* C10H7N5O2 in Cc: r2SCAN+rVV10 nearest neighbours (H–N) 1.01 Å, nearest neighbours (C–H) 1.08 Å, nearest neighbours (C–N) 1.16 Å, nearest neighbours (O–N) 1.23 Å, nearest neighbours (N–N) 1.36 Å
* C$_{24}$H$_{26}$N$_4$Ni$_2$O$_{16}$ in P-1: r2SCAN+rVV10 nearest neighbours (Ni–O) 1.98 Å
* Cs$_3$Rb$_2$Cl$_3$F$_2$ in I4/mmm: r2SCAN+rVV10 nearest neighbours (Rb–F) 2.65 Å, nearest neighbours (Cs–F) 2.74 Å, nearest neighbours (Cs–Cl) 3.37 Å
* K3CuP2S7 in P21/c: r2SCAN+rVV10 nearest neighbours (P–S) 1.99 Å, nearest neighbours (Cu–S) 2.19 Å, nearest neighbours (K–S) 3.12 Å
* ScAuZnGa in F-43m: r2SCAN meta-GGA nearest neighbours (Au–Zn) 2.81 Å, nearest neighbours (Sc–Au) 2.81 Å, nearest neighbours (Sc–Ga) 2.81 Å
* Mg5Au4Al in P4/mmm: r2SCAN meta-GGA nearest neighbours (Mg–Au) 2.77 Å, nearest neighbours (Mg–Al) 2.91 Å
* La$_3$RuAg$_2$ in Immm: r2SCAN meta-GGA nearest neighbours (La–Ru) 2.79 Å, nearest neighbours (La–Ag) 3.11 Å
* CeCl3F in C2/m: r2SCAN+rVV10 nearest neighbours (Ce–F) 2.18 Å, nearest neighbours (Ce–Cl) 2.65 Å
* RbPdTe in C2/m: r2SCAN+rVV10 nearest neighbours (Pd–Te) 2.60 Å, nearest neighbours (Rb–Pd) 3.32 Å
* La5Mg2Sn in I4/mmm: r2SCAN meta-GGA nearest neighbours (La–La) 3.49 Å, nearest neighbours (La–Mg) 3.49 Å, nearest neighbours (La–Sn) 3.49 Å
* Sn$_2$GeS$_4$ in P2$_1$/c: r2SCAN+rVV10 nearest neighbours (Ge–S) 2.19 Å, nearest neighbours (Sn–S) 2.65 Å
* Zr$_2$PtGa in P2$_1$/m: r2SCAN meta-GGA nearest neighbours (Pt–Ga) 2.68 Å, nearest neighbours (Zr–Pt) 2.77 Å
* CaAuZn$_3$ in Cmcm: r2SCAN meta-GGA nearest neighbours (Au–Zn) 2.55 Å, nearest neighbours (Zn–Zn) 2.55 Å, nearest neighbours (Ca–Au) 3.15 Å
* C$_{13}$H$_{19}$N$_3$O$_2$ in P2$_1$: r2SCAN+rVV10 nearest neighbours (C–H) 1.09 Å, nearest neighbours (N–N) 1.25 Å, nearest neighbours (C–O) 1.43 Å, nearest neighbours (C–N) 1.46 Å
* TlCaInCl6 in P-31c: r2SCAN+rVV10 nearest neighbours (In–Cl) 2.53 Å, nearest neighbours (Ca–Cl) 2.73 Å, nearest neighbours (Tl–Cl) 3.15 Å
* Cs3Rb2IrO6 in C2/m: r2SCAN meta-GGA nearest neighbours (Ir–O) 1.91 Å, nearest neighbours (Cs–O) 2.83 Å, nearest neighbours (Rb–O) 2.85 Å
* Li$_5$TiCl$_8$ in Cmmm: r2SCAN+U nearest neighbours (Ti–Cl) 2.43 Å, nearest neighbours (Li–Cl) 2.48 Å
* Ta2VCo9 in P4/mmm: r2SCAN meta-GGA nearest neighbours (Co–Co) 2.46 Å, nearest neighbours (V–Co) 2.46 Å, nearest neighbours (Ta–Co) 2.54 Å
* dicopper tin trisulfide (Cu$_2$SnS$_3$) in Fdd2: r2SCAN meta-GGA nearest neighbours (Cu–S) 2.29 Å, nearest neighbours (Sn–S) 2.41 Å
* Ba$_3$CaPu$_2$O$_9$ in P321: r2SCAN+U nearest neighbours (Pu–O) 2.08 Å, nearest neighbours (Ca–O) 2.31 Å, nearest neighbours (Ba–O) 2.74 Å
* Y5Mg16Cu5 in Cmcm: r2SCAN meta-GGA nearest neighbours (Mg–Cu) 2.68 Å, nearest neighbours (Y–Cu) 2.96 Å, nearest neighbours (Mg–Mg) 2.98 Å
* scandium oxysulphide (Sc$_2$O$_2$S) in Fddd: r2SCAN meta-GGA nearest neighbours (Sc–O) 2.07 Å, nearest neighbours (Sc–S) 2.66 Å
* Sr$_3$MnSb$_2$O$_9$ in P-3m1: r2SCAN+U nearest neighbours (Sb–O) 1.93 Å, nearest neighbours (Mn–O) 2.09 Å, nearest neighbours (Sr–O) 2.81 Å
* Cu$_2$Au$_2$Se$_7$ in P-1: r2SCAN+rVV10 nearest neighbours (Cu–Se) 2.34 Å, nearest neighbours (Au–Se) 2.48 Å